Relaxed structures from a DFT study of a Ga vacancy near the interface of pseudomorphic In0.5Ga0.5As on InP(001)

They can include metastable forms and reference structures, such as a clean host or a free molecule. Learned potentials proposed many of the starting structures, and made any amorphous part.

A periodic cell (As112Ga47In144P80, charge -2, net moment 1 μB), relaxed in HSE06:
383
Lattice="11.8138 11.8138 0 -11.8138 11.8138 0 0 0 35.5036" pbc="T T T"
As -1.527 1.561 0.749
As 4.378 7.471 0.749
As 7.446 10.248 0.747
As 4.377 13.38 0.75
As 7.446 16.149 0.75
As -4.366 16.152 0.749
As -1.528 19.288 0.75
As 1.541 4.335 0.751
As -7.437 7.472 0.751
As -1.53 7.472 0.752
As -4.365 10.243 0.753
As 1.539 10.244 0.752
As -7.435 13.378 0.75
As -1.529 13.38 0.753
As 1.54 16.152 0.75
As 1.541 22.058 0.751
In -5.901 5.904 2.193
In 0.006 5.903 2.192
Ga -8.853 8.859 2.242
Ga -2.945 8.859 2.247
Ga 2.959 8.855 2.239
Ga 8.868 8.866 2.234
In -11.802 11.813 2.195
In -5.899 11.812 2.195
In 0.003 11.808 2.198
In 5.909 11.811 2.193
Ga -8.852 14.764 2.24
Ga -2.948 14.768 2.241
Ga 2.958 14.765 2.241
Ga 8.866 14.758 2.236
In -5.9 17.718 2.192
In 0.007 17.721 2.193
As -1.59 4.438 3.673
As 4.32 4.446 3.681
As -4.303 7.354 3.679
As 1.604 7.357 3.678
As -7.493 10.353 3.682
As -1.592 10.358 3.688
As 4.31 10.358 3.68
As 10.225 10.36 3.682
As -10.201 13.264 3.686
As -4.3 13.266 3.679
As 1.603 13.267 3.678
As 7.504 13.268 3.681
As -1.587 16.266 3.68
As 4.314 16.265 3.681
As -4.305 19.185 3.672
As 1.605 19.174 3.682
In 0.011 2.95 5.136
In -5.888 8.862 5.143
In 0.008 8.854 5.143
In 5.907 8.859 5.134
In -5.894 14.761 5.138
In 0.003 14.757 5.141
In 5.903 14.763 5.143
In 0.015 20.679 5.138
Ga -2.944 5.892 5.168
Ga 2.961 5.902 5.171
Ga -8.838 11.811 5.183
Ga -2.948 11.82 5.19
Ga 2.947 11.807 5.181
Ga 8.864 11.814 5.172
Ga -2.942 17.735 5.16
Ga 2.961 17.72 5.182
As -4.324 4.421 6.619
As 1.602 4.413 6.621
As -1.576 7.363 6.6
As 4.323 7.388 6.619
As -10.208 10.328 6.627
As -4.283 10.298 6.62
As 1.574 10.34 6.625
As 7.49 10.335 6.617
As -7.454 13.28 6.639
As -1.558 13.286 6.627
As 4.31 13.298 6.623
As 10.236 13.294 6.619
As 1.587 16.237 6.618
As -4.315 16.258 6.6
As -1.574 19.21 6.617
As 4.336 19.202 6.621
Ga -2.949 2.955 8.09
In -5.893 5.915 8.114
In 0.012 5.905 8.088
Ga -8.824 8.869 8.11
Ga -2.844 8.876 8.131
Ga 2.935 8.857 8.086
Ga 8.862 8.864 8.086
In -11.799 11.814 8.092
In -5.846 11.773 8.116
In 5.894 11.812 8.094
Ga 2.921 14.747 8.113
Ga -8.836 14.758 8.094
Ga -2.918 14.799 8.064
In -5.902 17.719 8.091
In 0.01 17.724 8.1
In -0.08 11.709 8.167
As -4.293 13.36 9.51
As 4.306 16.239 9.548
As -1.589 4.43 9.553
As 4.328 4.427 9.565
As -4.308 7.401 9.551
As 1.564 7.407 9.567
As -7.445 10.31 9.589
As 4.293 10.342 9.554
As 10.229 10.337 9.554
As -10.204 13.286 9.559
As 1.529 13.287 9.556
As 7.493 13.292 9.552
As -1.565 16.248 9.563
As -4.317 19.208 9.553
As 1.607 19.204 9.554
As -1.807 10.471 9.653
In -0.121 8.944 10.929
In 0.008 2.956 11.016
Ga -2.956 5.929 11.017
Ga 2.94 5.921 11.013
In 5.891 8.867 11.015
Ga -8.814 11.816 11.019
Ga 2.898 11.818 11.015
Ga 8.859 11.816 11.018
In 5.894 14.768 11.027
Ga -2.956 17.713 11.011
Ga 2.956 17.716 11.033
In 0.013 20.675 11.027
In -5.802 8.905 11.138
In -0.08 14.699 11.12
In -5.873 14.766 11.053
As -1.819 13.195 12.322
As -4.135 10.466 12.358
As -4.327 4.44 12.484
As 1.59 4.436 12.49
As -1.603 7.401 12.483
As 4.303 7.391 12.488
As -10.208 10.348 12.485
As 7.485 10.348 12.485
As 1.508 10.359 12.466
As -7.445 13.254 12.513
As 4.298 13.281 12.48
As 10.233 13.284 12.486
As 1.571 16.244 12.475
As -4.302 16.265 12.514
As -1.582 19.19 12.485
As 4.331 19.191 12.479
Ga -2.96 2.958 13.928
In -0.018 5.927 13.943
Ga -8.841 8.855 13.939
Ga -3.063 8.899 13.886
Ga 2.9 8.888 13.902
Ga 8.861 8.86 13.928
In -5.801 11.699 13.915
In -0.142 11.9 13.861
Ga -2.863 14.732 13.899
Ga -8.836 14.755 13.918
Ga 2.925 14.766 13.935
In 5.902 5.917 13.962
In -11.802 11.812 13.967
In 5.888 11.82 13.964
In 0.003 17.713 13.976
In 5.896 17.72 13.979
As -1.597 4.412 15.414
As 4.312 4.41 15.418
As -4.314 7.391 15.43
As 1.581 7.413 15.411
As -7.493 10.324 15.415
As -1.625 10.317 15.384
As 4.283 10.319 15.405
As 10.218 10.318 15.418
As -10.208 13.315 15.418
As -4.306 13.317 15.393
As 1.544 13.295 15.381
As 7.497 13.312 15.417
As -1.604 16.239 15.433
As 4.297 16.213 15.423
As -4.317 19.231 15.422
As 1.598 19.222 15.422
Ga 2.945 5.913 16.843
Ga -2.96 11.818 16.828
Ga 2.916 11.823 16.833
In 0 2.956 16.896
Ga -2.963 5.902 16.861
In -5.912 8.855 16.901
In -0.029 8.886 16.874
In 5.888 8.872 16.895
Ga -8.85 11.809 16.853
Ga 8.856 11.816 16.856
In -5.892 14.751 16.883
In -0.005 14.768 16.896
In 5.897 14.765 16.908
Ga -2.957 17.729 16.864
Ga 2.949 17.719 16.863
In 0.001 20.675 16.909
As 1.532 4.525 18.341
As -1.537 7.298 18.336
As 4.364 7.296 18.34
As -10.279 10.431 18.348
As -4.374 10.431 18.338
As 1.521 10.427 18.337
As 7.432 10.432 18.342
As -7.441 13.205 18.342
As -1.543 13.2 18.339
As 4.351 13.195 18.335
As 10.279 13.202 18.343
As -4.38 16.337 18.342
As 1.528 16.333 18.349
As -4.377 4.512 18.352
As -1.54 19.117 18.354
As 4.367 19.105 18.352
In -0.002 0.001 19.943
In 2.953 2.955 19.891
In -0.006 5.913 19.935
In 5.902 5.909 19.938
In -2.96 8.863 19.887
In 2.943 8.865 19.888
In 8.853 8.868 19.9
In -5.907 11.811 19.936
In -0.009 11.819 19.935
In 5.893 11.818 19.937
In -2.955 14.768 19.889
In 2.948 14.767 19.897
In 8.857 14.763 19.901
In -0.005 17.721 19.944
In 5.903 17.719 19.946
In 2.95 20.674 19.9
P 1.469 1.501 21.401
P -1.472 4.41 21.4
P -4.437 7.405 21.401
P 1.467 7.406 21.399
P 7.371 7.407 21.402
P -7.38 10.318 21.402
P -1.475 10.316 21.398
P 4.429 10.316 21.4
P -4.439 13.313 21.399
P 1.466 13.31 21.402
P 7.37 13.308 21.402
P -7.382 16.226 21.401
P -1.476 16.224 21.403
P 4.432 16.221 21.405
P 1.466 19.219 21.406
P -1.476 22.135 21.405
In -2.956 11.815 22.849
In -0.002 2.956 22.89
In -2.955 5.907 22.852
In 2.95 5.909 22.852
In -5.909 8.861 22.889
In -0.004 8.863 22.887
In 5.901 8.862 22.89
In -8.862 11.815 22.852
In 2.949 11.814 22.853
In 8.855 11.815 22.857
In -5.909 14.768 22.887
In -0.004 14.768 22.89
In 5.904 14.767 22.893
In -2.958 17.722 22.853
In 2.95 17.72 22.855
In -0.004 20.676 22.892
P -4.426 10.345 24.35
P -4.426 4.437 24.352
P 1.48 4.438 24.352
P -1.483 7.377 24.351
P 4.422 7.377 24.352
P -10.334 10.345 24.351
P 1.479 10.343 24.351
P 7.385 10.343 24.353
P -7.39 13.285 24.35
P -1.484 13.283 24.35
P 4.422 13.282 24.353
P 10.33 13.285 24.351
P -4.428 16.251 24.351
P 1.479 16.25 24.352
P -1.485 19.191 24.352
P 4.424 19.19 24.351
In -0.002 0.001 25.822
In -2.954 2.955 25.823
In 2.953 2.954 25.821
In -5.908 5.907 25.822
In -0.001 5.908 25.822
In 5.905 5.907 25.822
In -8.861 8.861 25.821
In -2.954 8.861 25.82
In 2.951 8.861 25.822
In 8.858 8.861 25.823
In -5.907 11.814 25.82
In -0.002 11.814 25.822
In 5.905 11.814 25.824
In -2.955 14.767 25.82
In 2.952 14.767 25.822
In -0.002 17.721 25.822
P 1.476 1.477 27.298
P -1.475 4.431 27.299
P 4.431 4.43 27.299
P -4.431 7.384 27.298
P 1.475 7.383 27.3
P 7.381 7.383 27.299
P -7.382 10.337 27.298
P -1.476 10.337 27.299
P 4.43 10.336 27.3
P 10.338 10.337 27.299
P -4.431 13.29 27.298
P 1.475 13.289 27.299
P 7.382 13.29 27.299
P -1.476 16.243 27.298
P 4.431 16.243 27.299
P 1.476 19.197 27.298
In 0.001 2.954 28.771
In -2.953 5.908 28.773
In 2.954 5.907 28.773
In -5.906 8.861 28.771
In 0 8.861 28.773
In 5.907 8.86 28.772
In -8.859 11.814 28.771
In -2.953 11.814 28.773
In 2.953 11.814 28.773
In 8.861 11.814 28.772
In -5.906 14.767 28.771
In 0 14.767 28.772
In 5.907 14.767 28.772
In -2.953 17.72 28.772
In 2.954 17.721 28.772
In 0.001 20.674 28.771
P -1.48 1.483 30.246
P -4.423 4.423 30.246
P 1.483 4.422 30.247
P -7.387 7.39 30.246
P -1.48 7.39 30.248
P 4.426 7.39 30.247
P -10.329 10.329 30.245
P -4.423 10.329 30.247
P 1.483 10.329 30.248
P 7.39 10.329 30.246
P -7.387 13.296 30.246
P -1.48 13.296 30.247
P 4.426 13.297 30.247
P -4.423 16.235 30.247
P 1.483 16.236 30.246
P -1.48 19.203 30.245
In -2.951 2.954 31.74
In -5.904 5.907 31.704
In 0.002 5.906 31.704
In -8.857 8.86 31.74
In -2.951 8.86 31.742
In 2.955 8.86 31.742
In -11.811 11.813 31.702
In -5.904 11.813 31.704
In 0.002 11.813 31.706
In 5.909 11.813 31.704
In -8.858 14.766 31.74
In -2.951 14.766 31.742
In 2.955 14.767 31.741
In -5.904 17.72 31.704
In 0.002 17.72 31.704
In -2.951 20.673 31.738
P -1.467 4.45 33.197
P 4.44 4.449 33.196
P -4.433 7.361 33.197
P 1.474 7.361 33.197
P -7.374 10.356 33.197
P -1.468 10.357 33.198
P 4.439 10.357 33.197
P 10.347 10.356 33.193
P -10.339 13.267 33.195
P -4.432 13.268 33.197
P 1.474 13.268 33.197
P 7.382 13.268 33.194
P -1.467 16.264 33.197
P 4.439 16.264 33.196
P -4.432 19.175 33.195
P 1.475 19.175 33.195
In 0.005 2.952 34.653
In -2.949 5.905 34.702
In 2.958 5.904 34.7
In -5.902 8.86 34.656
In 0.004 8.858 34.656
In 5.911 8.859 34.653
In -8.856 11.813 34.699
In -2.949 11.813 34.703
In 2.956 11.812 34.701
In 8.866 11.812 34.695
In -5.902 14.766 34.654
In 0.003 14.766 34.656
In 5.911 14.765 34.652
In -2.949 17.721 34.699
In 2.958 17.72 34.7
In 0.005 20.674 34.652

A periodic cell (As112Ga47In144P80, charge -3), relaxed in HSE06:
383
Lattice="11.8138 11.8138 0 -11.8138 11.8138 0 0 0 35.5036" pbc="T T T"
As -1.535 1.563 0.746
As 1.533 4.34 0.747
As 4.373 7.475 0.747
As 7.441 10.252 0.746
As -7.442 7.474 0.752
As -1.537 7.474 0.752
As -4.372 10.246 0.756
As 1.532 10.249 0.752
As -7.44 13.379 0.752
As -1.536 13.382 0.756
As 4.37 13.383 0.751
As -4.371 16.154 0.752
As 1.534 16.155 0.752
As 7.439 16.153 0.751
As -1.532 19.289 0.751
As 1.537 22.059 0.752
In 0.003 0.001 2.196
Ga 2.953 2.955 2.24
In -5.906 5.909 2.202
In 0 5.907 2.195
In 5.907 5.908 2.195
Ga -8.856 8.862 2.249
Ga 2.953 8.86 2.24
Ga 8.861 8.867 2.237
In -5.903 11.818 2.207
In -0.004 11.811 2.207
In 5.903 11.813 2.196
Ga 2.949 14.767 2.249
Ga 8.859 14.761 2.237
In -0.001 17.719 2.202
Ga -2.951 8.861 2.252
Ga -2.957 14.767 2.252
As -1.598 4.442 3.671
As 4.31 4.45 3.676
As -4.313 7.363 3.685
As 1.596 7.364 3.676
As -7.499 10.355 3.686
As -1.601 10.36 3.689
As 4.305 10.361 3.679
As 10.221 10.358 3.682
As -10.212 13.267 3.679
As -4.306 13.268 3.689
As 1.592 13.273 3.686
As 7.499 13.27 3.682
As -1.595 16.265 3.685
As 4.307 16.267 3.684
As -4.309 19.187 3.671
As 1.6 19.175 3.684
In 0.005 2.955 5.134
In 0.001 8.86 5.146
In 5.901 8.86 5.134
In -5.909 14.769 5.146
In 5.899 14.766 5.147
In 0.008 20.676 5.148
Ga -2.948 5.9 5.169
Ga 2.953 5.907 5.169
In -5.886 8.881 5.164
Ga -8.846 11.821 5.183
Ga -2.954 11.814 5.21
Ga 2.939 11.808 5.183
Ga 8.86 11.814 5.175
In -0.021 14.747 5.164
Ga -2.959 17.729 5.169
Ga 2.953 17.721 5.192
As -4.328 4.426 6.619
As 1.589 4.422 6.616
As -1.588 7.374 6.601
As 4.317 7.392 6.616
As -10.213 10.33 6.624
As -4.312 10.33 6.647
As 1.564 10.348 6.629
As 7.487 10.333 6.618
As -7.471 13.28 6.629
As -1.596 13.298 6.647
As 4.306 13.299 6.624
As 10.233 13.295 6.618
As 1.576 16.236 6.622
As -4.32 16.254 6.601
As -1.58 19.202 6.619
As 4.33 19.207 6.622
Ga -2.951 2.96 8.09
In -5.896 5.923 8.117
In 0.006 5.918 8.085
Ga -8.82 8.882 8.118
Ga -2.853 8.9 8.131
Ga 2.93 8.859 8.081
Ga 8.857 8.854 8.09
In -11.798 11.817 8.095
In 5.891 11.811 8.094
Ga -3.055 14.728 8.131
Ga 2.912 14.746 8.118
Ga -8.837 14.769 8.082
In -5.914 17.711 8.085
In -0.012 17.705 8.117
In -0.104 11.718 8.167
In -5.804 11.911 8.167
As 4.304 16.241 9.548
As 1.603 19.201 9.548
As -1.59 4.435 9.553
As 4.329 4.417 9.566
As -4.309 7.409 9.551
As 1.577 7.398 9.565
As -7.431 10.343 9.558
As 4.293 10.34 9.554
As 10.228 10.335 9.551
As -10.2 13.288 9.554
As 1.524 13.285 9.558
As 7.492 13.293 9.551
As -1.599 16.219 9.55
As -4.318 19.194 9.553
As -1.79 10.455 9.674
As -4.117 13.173 9.674
In -0.1 8.934 10.916
In -5.808 14.695 10.916
In 0.013 2.957 11.008
Ga -2.954 5.939 11.016
Ga 2.953 5.907 10.999
In 5.893 8.857 11.008
Ga -8.801 11.814 11.016
Ga 2.893 11.814 11.016
Ga 8.86 11.814 11.016
In 5.893 14.771 11.026
Ga -2.953 17.689 11.016
Ga 2.953 17.721 11.034
In 0.013 20.671 11.026
In -5.808 8.935 11.118
In -0.1 14.694 11.118
As -4.126 10.468 12.357
As -1.781 13.161 12.357
As -4.325 4.442 12.481
As 1.595 4.436 12.486
As -1.593 7.402 12.482
As 4.311 7.379 12.486
As -10.207 10.347 12.479
As 7.485 10.343 12.482
As 1.517 10.351 12.475
As -7.425 13.278 12.475
As 4.3 13.281 12.479
As 10.235 13.285 12.482
As -4.315 16.226 12.483
As 1.569 16.239 12.468
As -1.583 19.186 12.481
As 4.337 19.203 12.468
Ga -2.957 2.96 13.924
In -0.013 5.924 13.938
Ga -8.838 8.858 13.932
Ga -3.053 8.903 13.881
Ga 2.912 8.881 13.896
In -5.806 11.716 13.888
In -0.101 11.913 13.888
Ga -8.82 14.747 13.896
Ga -2.855 14.725 13.881
Ga 2.931 14.77 13.932
In -5.895 17.704 13.938
Ga -2.951 20.668 13.924
In -5.913 5.918 13.97
In -11.798 11.811 13.96
In 5.89 11.817 13.96
In 0.005 17.71 13.97
As -1.593 4.41 15.413
As 4.317 4.406 15.411
As -4.305 7.392 15.429
As 1.589 7.409 15.41
As -7.486 10.331 15.405
As -1.608 10.316 15.386
As 4.292 10.314 15.408
As 10.22 10.317 15.414
As -10.2 13.314 15.408
As -4.299 13.313 15.386
As 1.579 13.297 15.405
As 7.5 13.311 15.414
As -1.603 16.236 15.429
As 4.305 16.221 15.418
As -4.314 19.218 15.413
As 1.601 19.221 15.418
Ga 2.953 5.907 16.835
Ga -8.846 11.808 16.845
Ga -2.954 11.814 16.818
Ga 2.939 11.82 16.845
In 0.008 2.952 16.887
Ga -2.959 5.901 16.858
In -5.907 8.859 16.89
In -0.022 8.881 16.872
In 5.898 8.862 16.887
Ga 8.86 11.814 16.852
In -5.885 14.747 16.872
In 0 14.769 16.89
In 5.901 14.768 16.902
Ga -2.949 17.727 16.858
Ga 2.953 17.721 16.859
In 0.005 20.674 16.902
As 1.537 4.522 18.338
As -1.531 7.294 18.338
As 4.369 7.292 18.338
As -10.275 10.431 18.344
As -4.369 10.43 18.335
As 1.529 10.424 18.338
As 7.436 10.427 18.34
As -7.437 13.204 18.338
As -1.538 13.198 18.335
As 4.367 13.197 18.344
As 10.283 13.201 18.34
As -4.376 16.334 18.338
As 1.533 16.333 18.347
As 4.373 19.109 18.347
As -4.372 4.511 18.352
As -1.535 19.117 18.352
In 0.002 0 19.939
In -5.908 5.907 19.941
In -0.001 5.909 19.933
In 5.907 5.905 19.933
In -8.86 8.86 19.895
In -2.956 8.861 19.882
In 2.949 8.862 19.886
In 8.858 8.867 19.897
In -5.904 11.81 19.929
In -0.004 11.818 19.929
In 5.904 11.814 19.939
In -8.857 14.766 19.886
In -2.951 14.767 19.882
In 2.953 14.768 19.895
In 8.862 14.761 19.897
In 0 17.721 19.941
P 1.472 1.5 21.4
P -1.469 4.409 21.401
P -4.434 7.405 21.401
P 1.471 7.404 21.4
P 7.375 7.405 21.401
P -7.377 10.318 21.401
P -1.472 10.316 21.396
P 4.434 10.314 21.4
P -4.436 13.312 21.396
P 1.469 13.31 21.401
P 7.378 13.307 21.405
P -7.379 16.224 21.4
P -1.473 16.223 21.401
P 4.436 16.222 21.405
P 1.47 19.219 21.405
P -1.472 22.135 21.405
In -2.953 5.907 22.85
In -8.859 11.815 22.85
In -2.954 11.814 22.845
In 2.952 11.813 22.85
In -2.955 17.721 22.85
In 0.001 2.954 22.889
In 2.953 5.907 22.85
In -5.906 8.861 22.886
In -0.002 8.862 22.884
In 5.905 8.86 22.889
In 8.86 11.814 22.858
In -5.906 14.766 22.884
In -0.001 14.767 22.886
In 5.907 14.767 22.89
In 2.953 17.721 22.853
In -0.001 20.675 22.89
P -1.481 7.377 24.35
P -4.424 10.345 24.349
P 1.481 10.343 24.35
P -7.388 13.285 24.35
P -1.483 13.283 24.349
P -4.426 16.251 24.35
P -4.424 4.437 24.351
P 1.482 4.438 24.352
P 4.424 7.376 24.352
P -10.332 10.346 24.351
P 7.387 10.343 24.354
P 4.424 13.282 24.351
P 10.333 13.285 24.354
P 1.481 16.25 24.351
P -1.484 19.191 24.351
P 4.426 19.191 24.351
In 0.001 0.001 25.823
In -2.953 2.955 25.822
In 2.954 2.954 25.821
In -5.907 5.907 25.821
In 0 5.908 25.821
In 5.906 5.906 25.821
In -8.86 8.861 25.82
In -2.954 8.861 25.819
In 2.952 8.861 25.821
In 8.86 8.86 25.822
In -5.906 11.814 25.819
In -0.001 11.814 25.819
In 5.906 11.814 25.823
In -2.954 14.767 25.819
In 2.952 14.767 25.82
In -0.001 17.721 25.821
P 1.476 1.477 27.299
P -1.475 4.431 27.3
P 4.431 4.43 27.3
P -4.431 7.384 27.298
P 1.475 7.384 27.3
P 7.381 7.383 27.3
P -7.382 10.338 27.298
P -1.476 10.337 27.298
P 4.43 10.337 27.299
P 10.338 10.337 27.299
P -4.431 13.291 27.298
P 1.474 13.29 27.298
P 7.382 13.291 27.299
P -1.476 16.244 27.298
P 4.431 16.244 27.298
P 1.475 19.198 27.298
In 0 2.954 28.773
In -2.954 5.908 28.773
In 2.953 5.907 28.774
In -5.906 8.861 28.772
In -0.001 8.861 28.773
In 5.906 8.86 28.773
In -8.859 11.814 28.773
In -2.954 11.814 28.773
In 2.952 11.814 28.773
In 8.86 11.814 28.773
In -5.906 14.767 28.773
In -0.001 14.767 28.772
In 5.906 14.768 28.772
In -2.954 17.72 28.773
In 2.953 17.721 28.772
In 0 20.674 28.772
P -1.482 1.484 30.246
P -4.426 4.424 30.245
P 1.482 4.423 30.247
P -7.389 7.391 30.245
P -1.483 7.392 30.247
P 4.424 7.391 30.247
P -10.331 10.33 30.245
P -4.425 10.33 30.247
P 1.48 10.331 30.247
P 7.388 10.33 30.246
P -7.388 13.297 30.247
P -1.482 13.298 30.247
P 4.423 13.298 30.245
P -4.425 16.237 30.247
P 1.481 16.237 30.245
P -1.482 19.204 30.245
In 0.001 0 31.704
In -2.954 2.955 31.741
In 2.954 2.953 31.743
In -5.907 5.908 31.706
In -0.001 5.908 31.706
In 5.907 5.907 31.706
In -8.859 8.861 31.743
In -2.954 8.861 31.745
In 2.952 8.861 31.743
In 8.86 8.86 31.741
In -5.906 11.814 31.707
In -0.002 11.814 31.707
In 5.905 11.814 31.704
In -2.954 14.767 31.745
In 2.952 14.768 31.743
In 0 17.72 31.706
P -1.473 4.451 33.195
P 4.436 4.451 33.196
P -4.437 7.363 33.197
P 1.47 7.364 33.196
P -7.377 10.357 33.197
P -1.472 10.359 33.198
P 4.435 10.36 33.196
P 10.344 10.357 33.193
P -10.342 13.268 33.196
P -4.435 13.269 33.198
P 1.469 13.271 33.197
P 7.376 13.272 33.193
P -1.471 16.265 33.197
P 4.435 16.266 33.195
P -4.435 19.177 33.195
P 1.472 19.176 33.195
In -0.001 2.953 34.654
In -2.954 5.907 34.704
In 2.953 5.907 34.701
In -5.905 8.862 34.661
In -0.001 8.861 34.659
In 5.907 8.861 34.654
In -8.859 11.814 34.704
In -2.954 11.814 34.709
In 2.951 11.814 34.704
In 8.86 11.814 34.695
In -5.907 14.768 34.659
In -0.002 14.766 34.661
In 5.905 14.768 34.656
In -2.953 17.722 34.704
In 2.953 17.721 34.704
In 0.001 20.674 34.656
